crystal, symmetry, system, theory, remark, result
Ta3S4 (0001), "P63/m, no. 176", 8.3 Å film, GGA-PBEsol, -, density of states within about 0.2 eV of the Fermi level 0.513 states/eV per atom
Ba5Ta4O15, P-3m1, "Sc substituting for Ba (site 1 of 3), 1 in 5", HSE, -, substitution energy 2.08 eV
In3PSb2, "P3m1, no. 156", "neutral P on the In site (site 4 of 6), 36-atom cell, from the pure elements", MS0, doubtful: it includes the strain energy of another functional's geometry, formation energy 2.59 eV
cerium monoxide (CeO), "Fm-3m, no. 225", "(001) surface, 7.4 Å film", HSE03, -, calculated band gap 0.00 eV
SrBi2S4, Cmcm, "As substituting for S (next to 4 Bi), 6.25% As", GGA-PBEsol, -, calculated gap between filled and empty levels 0.000 eV
ScNi7, "P-6m2, no. 187", -, PBEsol+DMFT, -, largest lasting moment of a d shell in the paramagnet 0.229 μB; largest instantaneous moment of a d shell 1.039 μB
Hf6MnZn5 (001), "Immm, no. 71", 20.5 Å film, HSE, -, work function 4.43 eV
W2Ga2Al7, C2/m, "(010) surface, 12.2 Å film", rMS-RPBEl, doubtful: it includes the strain energy of another functional's geometry, surface energy 1.37 J/m²
Fr2Se (110), "Fm-3m, no. 225", 14.9 Å film, HSE, -, calculated smallest direct gap 1.934 eV
Ti3NbRu3Co, "Amm2, no. 38", -, GGA-PBEsol, -, density of states within about 0.4 eV of the Fermi level 0.657 states/eV per atom; spin polarisation near the Fermi level 15.68 %; largest spin moment on one atom 1.169 μB
Ge4C, "P-1, no. 2", "As-for-Ge substitution (site 4 of 4), 1 in 24", GGA-PBEsol, -, substitution energy 0.20 eV
Fe3Ge, "Fm-3m, no. 225", "Re-for-Fe substitution (next to 4 Fe and 4 Ge), 1 in 24", rVV10, -, density of states within about 0.4 eV of the Fermi level 0.901 states/eV per atom; spin polarisation near the Fermi level -9.67 %; net spin moment of the cell 42.24 μB; largest spin moment on one atom 2.543 μB
Ba3Mg2Zn, P4/mmm, "(110) surface, 11.6 Å film", HSEsol, -, calculated band gap 0.00 eV
Co5Cu2 (11-20), "R-3m, no. 166", 3.7 Å film, DFT-LDA, doubtful: it includes the strain energy of another functional's geometry, surface energy 3.14 J/m²
Ru3GaAl2, Cmmm, "(010) surface, 12.6 Å film", HSE03, -, work function 4.85 eV
Zn2HfO4 (010), "Pbam, no. 55", 14.4 Å film, r²SCAN+rVV10, doubtful: it includes the strain energy of another functional's geometry, surface energy 0.75 J/m²
Ti3Co (100), "Imm2, no. 44", 4.3 Å film, SevenNet-0 (machine-learned potential), doubtful, surface energy 2.03 J/m²
ZrAgAl, Cmcm, "(110) surface, 9.1 Å film", HISS, doubtful: it includes the strain energy of another functional's geometry, surface energy 1.89 J/m²
La3In2Ga, "P-3m1, no. 164", -, GGA-PBEsol, -, bulk modulus 55 GPa
BaIn2Sb, "P4mm, no. 99", "Sn-for-In substitution, 1 in 16", r²SCAN, -, density of states within about 0.4 eV of the Fermi level 0.299 states/eV per atom
Tl2Au4S3, "Pmmn, no. 59", "neutral interstitial H atom, 36-atom cell, from the pure elements", GGA-PBEsol, -, formation energy 1.19 eV
alpha-zirconium diiodide, -, "2D sheet, 1 layer", r²SCAN, -, ionization energy 4.30 eV
La3InSn3, "P-1, no. 2", "neutral vacancy on the La sublattice (7-fold site), 28-atom cell", DFT-LDA, -, density of states within about 0.4 eV of the Fermi level 0.661 states/eV per atom
YWN3, "Pmc21, no. 26", -, DSH, -, calculated widest gap near the Fermi level 2.693 eV; calculated gap between filled and empty levels 2.693 eV
Al6P5Sb (100), "C2, no. 5", 5.9 Å film, BEEF-vdW, -, ionization energy 5.50 eV
Sc8Te, "P-62m, no. 189", "neutral vacancy on the Sc sublattice (12-fold site), 27-atom cell", r²SCAN+D3(BJ)-ATM+SOC, -, density of states within about 0.4 eV of the Fermi level 1.114 states/eV per atom
CaNb3O6, "Immm, no. 71", "vanadium-for-Nb substitution (6-fold site), 1 in 12", r²SCAN, "doubtful: the cells may be in different spin or electronic states, so their differences needn't come from the stated change", density of states within about 0.4 eV of the Fermi level 0.200 states/eV per atom
Ti5Ge3, Fmmm, "neutral Ge vacancy (10-fold site), 32-atom cell, Ti-rich", GGA-PBEsol, -, formation energy 2.81 eV
barium zincate (BaZnO2), "Pna21, no. 33", "(110) surface, 9.6 Å film", DFT-LDA, -, electron affinity 1.59 eV
Hg5S2Te3 (100), "I-4m2, no. 119", 8.9 Å film, rMS-RPBEl, "doubtful: the cells may differ in a second way, such as a distortion that only some of them made, so their differences needn't come from the stated change", calculated smallest direct gap 0.515 eV
Zn5S2SeTe2 (11-20), "R3m, no. 160", 8.1 Å film, HISS+SOC, -, calculated band gap 3.03 eV
CaMnFeSi2, "I-4m2, no. 119", -, HSE, doubtful: the cell isn't fully relaxed, density of states within about 0.4 eV of the Fermi level 0.371 states/eV per atom; spin polarisation near the Fermi level -11.35 %; shear modulus (Hill average) 52.96 GPa; Young's modulus (Hill average) 127.8 GPa; elastic constant C11 132.2 GPa; elastic constant C12 34.37 GPa